Simulation summary

Task: estimate the DFT-r2SCAN result for Ta4Al3Ru (space group Im-3m).
Answer: calculated band gap 0.00 eV

Q: What does DFT (LDA) give for Ca<sub>4</sub>PSbO (space group I4mm)?
A: The calculated band gap is 1.04 eV.

Task: estimate the HSE06@PBE result for Li2TaNbO6 (space group Amm2) (+1.5% biaxial strain in the (100) plane, other dimensions held).
Answer: calculated band gap 5.45 eV

Task: estimate the vdW-DF-cx result for Li<sub>2</sub>BiSbS<sub>4</sub> (space group Pmma) (P = 1 GPa).
Answer: calculated band gap 0.00 eV

Q: What does DFT-PBEsol give for TaNbRu2 (space group P4mm) (at 8 GPa)?
A: The calculated band gap is 0.00 eV.

Q: What does DFT-HSE06 give for rutile (TiO<sub>2</sub>)?
A: The calculated band gap is 3.25 eV.
As measured, it has a band gap of 3.0 eV (rutile, direct).

Q: What does GW (G₀W₀@PBE) give for GaP (space group R-3m) (-0.75% biaxial strain in the (0001) plane)?
A: The calculated band gap is 1.20 eV.
Measurements on unstrained GaP (cubic, F-43m) find a band gap of 2.26 eV (300 K).

Q: What does DFT-PBE give for HgMnTe2 (space group P-4m2) (+0.75% biaxial strain in the (001) plane)?
A: The calculated band gap is 0.61 eV.

Task: estimate the r2SCAN+rVV10 result for NbWMo<sub>2</sub>S<sub>8</sub> (space group Pmm2) (strained +4.5% in shear between [100] and [001]).
Answer: calculated band gap 0.00 eV

Task: estimate the HSE06@PBE result for Li<sub>16</sub>Sb<sub>2</sub>N<sub>8</sub>O (space group R-3).
Answer: calculated band gap 3.60 eV

Q: What does LDA (VWN) give for rock-salt TiN (space group Fm-3m)?
A: The calculated band gap is 0.00 eV.
In experiments on TiN (Fm-3m), the band gap is 0 eV (rock-salt (B1), a metal, no gap).

Task: estimate the revPBE+D3(BJ) result for SnC<sub>3</sub> (space group P-6m2).
Answer: calculated band gap 0.00 eV

Task: estimate the DFT-r2SCAN result for RhCu<sub>2</sub>Al<sub>6</sub> (space group C2/m).
Answer: calculated band gap 0.00 eV

Q: What does TPSS give for ScIn<sub>3</sub>O<sub>6</sub> (space group R32) (ordered, space group R32, 38% unlike pairs)?
A: The calculated band gap is 2.06 eV.

Q: What does DFT-HSE06 give for ordered W<sub>0.5</sub>Mo<sub>0.5</sub>Te<sub>2</sub> (space group P-6m2)?
A: The calculated band gap is 1.11 eV.

Q: What does LAK give for YScO<sub>3</sub> (space group P2/m) (+1% isotropic strain within the (001) plane)?
A: The calculated band gap is 4.07 eV.
Measurements on YScO3 (phase not stated) find a band gap of 5.8 eV (film, co-sputtered on Ge).

Task: estimate the DFT-PBE result for SnSi<sub>5</sub> (space group P3m1) (remark: doubtful: the gap is so narrow that the bands may be crossed or inverted).
Answer: calculated band gap 0.13 eV

Task: estimate the DFT-HSE06 result for MgCrPBr (space group Pmm2) (+4.5% shear strain between [010] and [001]).
Answer: calculated band gap 0.00 eV

Q: What does DFT-PBE give for VTaSe<sub>4</sub> (space group P-6m2) (-2% isotropic strain within the (0001) plane)?
A: The calculated band gap is 0.00 eV.

Task: estimate the LAK result for Mo<sub>3</sub>Al (space group Fm-3m).
Answer: calculated band gap 0.00 eV
Measurements on Mo3Al (A15, Pm-3n) find a band gap of 0 eV (a metal, no gap).

Task: estimate the GW (G₀W₀@LDA) result for 2H-Si<sub>0.5</sub>Ge<sub>0.5</sub>.
Answer: calculated band gap 0.80 eV
In experiments on Si0.5Ge0.5 (alloy, amorphous), the optical gap is 1.45 eV (film, hydrogenated a-Si,Ge:H, about 50 at.% Ge, glow discharge, Tauc plot).

Task: estimate the DFT (LDA) result for SrCaZrTiO6 (space group I-4) (+2% uniaxial strain along [100], other dimensions held).
Answer: calculated band gap 2.82 eV

Q: What does RPBE give for TiRu<sub>3</sub>Al<sub>6</sub> (space group Amm2) (P = 5 GPa)?
A: The calculated band gap is 0.00 eV.

Q: What does PBE0@PBE give for LaLuTaNbO8 (space group P2) (-2% biaxial strain in the (010) plane)?
A: The calculated band gap is 6.21 eV.